DFT results

hexagonal Pd3Co (P6_3/mmc, hexagonal) was studied in DFT (PBEsol), where its density equals 11.43 g/cm³, its mean distance to the nearest neighbour equals 2.650 Å, its lattice constant a equals 5.382 Å, its lattice constant c equals 4.382 Å, its mean distance from Co to its 12 nearest neighbours equals 2.681 Å and its mean distance from Pd to its 12 nearest neighbours equals 2.691 Å.
A neutral missing antimony atom (v(Sb)) (site 2 of 2) in monoclinic Al5In2As5Sb2 (Cm, monoclinic) (42-atom host supercell) was studied in DFT (r2SCAN) (remark: doubtful), where its net spin moment of the cell equals 1 μB.
Within PET-OMat-S (machine-learned potential), V4Nb2MoWTe16 (Amm2) (remark: doubtful: it includes the strain energy of another functional's geometry) is found to have an energy of formation of -0.31 eV per atom.
Within DFT (r2SCAN), a neutral missing fluorine atom (v(F)) in tetragonal RbCl2F (P4/mmm, tetragonal) (32-atom host supercell) is found to have a calculated widest gap near the Fermi level of 1.350 eV and a calculated gap between filled and empty levels of 1.350 eV.
The (100) surface of MnAg3Se4 (I-42m) (5.8 Å film) was studied in DFT (PBEsol), where its work function equals 5.03 eV.
Within TASK, a sheet of Sc2S3 is found to have an ionization potential of 7.57 eV.
Ti3Cu2AgS8 (R-3m) was studied in PET-MAD-S 1.6 (machine-learned potential), where its energy of formation equals -1.08 eV per atom.
Within hybrid DFT (HSE06), a substitutional lead impurity at the magnesium site (Pb(Mg)) (6-fold site) in hexagonal Mg5Sr (P6/mmm, hexagonal) (with 6.67% lead) is found to have a density of states within about 0.4 eV of the Fermi level of 0.435 states/eV per atom.
Within DFT (PBEsol), the (10-10) face of NiAs-type NiPo (14.4 Å thick film) is found to have a calculated band gap of 0.00 eV.
Within r²SCAN+rVV10, W substituting for Ti in TiTa2Nb5C4 (P3m1) (1 in 4) (remark: doubtful: it includes the strain energy of another functional's geometry) is found to have a substitution energy of 0.36 eV.
Within r²SCAN+D3(BJ), the (010) surface of Li3AlGa2O6 (Cm) (13.8 Å film) is found to have a calculated smallest direct gap of 2.237 eV.
A substitutional gallium impurity at the platinum site (Ga(Pt)) in B20 AlPt (P2_13, cubic) (site fraction 1/16) was studied in DFT (r2SCAN), where its density of states within about 0.4 eV of the Fermi level equals 0.190 states/eV per atom.
Within PBEsol+D3(BJ), rhombohedral As2SSe2 (R-3m, rhombohedral) is found to have an energy of formation of -0.23 eV per atom.
A substitutional antimony impurity at the hafnium site (Sb(Hf)) (next to 6 Se) in a sheet of Zr2Hf3S4Se6 (site fraction 1/6) was studied in DFT-LDA, where its calculated widest gap near the Fermi level equals 0.651 eV and its calculated gap between filled and empty levels equals 0.000 eV.
Within mBEEF, a neutral missing silver atom (v(Ag)) in tetragonal AgPd2Ca3 (P4/mmm, tetragonal) (24 atoms per supercell, pure elements as reference) (remark: doubtful: it includes the strain energy of another functional's geometry) is found to have a defect formation energy of 0.72 eV.
tetragonal Ga8CuZn7Eu4 (I-42m, tetragonal) was studied in hybrid DFT (HSE06) (remark: not the ground state; doubtful: it includes the strain energy of another functional's geometry), where its energy of formation equals -0.35 eV per atom.
Within DFT (r2SCAN), the (010) face of orthorhombic Zn3Au2Y3 (Cmcm, orthorhombic) (10.3 Å thick film) is found to have a mean distance to the nearest neighbour of 2.740 Å, a distance between the film's outermost nuclei of 8.150 Å and a shortest distance between two atoms of 2.522 Å.
A neutral Ge vacancy in TaGe2 (P3112) (27-atom cell) was studied in AM05, where its density of states within about 0.4 eV of the Fermi level equals 0.332 states/eV per atom.
Within DFT (r2SCAN), monoclinic In4Al2N4SbP (Cm, monoclinic) is found to have a bulk modulus of 109 GPa.
Within hybrid DFT (HSE06), neutral antisite sulfur on the indium sublattice (S(In)) (4-fold site) in monoclinic GaIn3Te3S (Cm, monoclinic) (32-atom host supercell) is found to have a calculated widest gap near the Fermi level of 0.438 eV and a calculated gap between filled and empty levels of 0.000 eV.
Be substituting for Zn in Zn2SiO4 (I-42d) (1 in 8) was studied in hybrid DFT (HSE06), where its lattice constant a equals 6.909 Å, its lattice constant c equals 6.421 Å, its mean distance from the doped site to its 4 nearest neighbours equals 1.690 Å and its change in volume per atom equals -4.193 %.
The (11-20) face of hexagonal AlV4C2P (P-6m2, hexagonal) (4.4 Å thick film) was studied in DFT (r2SCAN), where its mean distance to the nearest neighbour equals 2.086 Å, its distance between the film's outermost nuclei equals 3.773 Å and its shortest distance between two atoms equals 1.932 Å.
The (110) face of half-Heusler IrTiAs (10.4 Å thick film) was studied in vdW-DF3-opt1 (remark: doubtful: it includes the strain energy of another functional's geometry), where its surface energy equals 1.99 J/m².
A substitutional vanadium impurity at the titanium site in tetragonal TiCuAg2S4 (I-42m, tetragonal) (site fraction 1/4) was studied in DFT (r2SCAN), where its substitution energy equals 0.82 eV.
A substitutional hafnium impurity at the zirconium site (Hf(Zr)) (14-fold site) in orthorhombic SnAl2Zr5 (Fmmm, orthorhombic) (site fraction 1/20) was studied in PET-OMAD-S (machine-learned potential), where its substitution energy equals 0.11 eV.
Within EAM (force field), monoclinic Ni3CoTi8 (C2/m, monoclinic) is found to have a bulk modulus of 118 GPa.
Within HSE03, a neutral missing chromium atom (v(Cr)) in tetragonal CrZrB (P4/nmm, tetragonal) (24-atom host supercell) is found to have a density of states within about 0.4 eV of the Fermi level of 0.644 states/eV per atom.
rhombohedral SnLiAs (R-3m, rhombohedral) was studied in DFT (PBEsol), where its shear modulus (Hill average) equals 28.36 GPa, its Young's modulus (Hill average) equals 70.01 GPa, its elastic constant C11 equals 88.11 GPa, its elastic constant C12 equals 33.10 GPa and its elastic constant C13 equals 24.87 GPa.
Neutral antisite rhodium on the vanadium sublattice (Rh(V)) in hexagonal Rh3V (P6_3/mmc, hexagonal) (24-atom host supercell) was studied in MVS, where its density of states within about 0.4 eV of the Fermi level equals 0.905 states/eV per atom.
monoclinic Cd2Ba4As3P (Cm, monoclinic) was studied in MS-B86bl, where its calculated band gap equals 1.00 eV.
Within DFT (PBEsol), TiV5 (Cmmm) is found to have a density of states within about 0.2 eV of the Fermi level of 1.717 states/eV per atom, a shear modulus (Hill average) of 33.39 GPa, a Young's modulus (Hill average) of 94.23 GPa, a Poisson's ratio (Hill average) of 0.411, a longitudinal speed of sound in a polycrystal of 5.968 km/s and a transverse speed of sound in a polycrystal of 2.321 km/s.
Within SOGGA, the (10-10) face of trigonal Al2Zn3Cu4 (P-3m1, trigonal) (14.3 Å thick film) (remark: doubtful: it includes the strain energy of another functional's geometry) is found to have a surface energy of 1.39 J/m².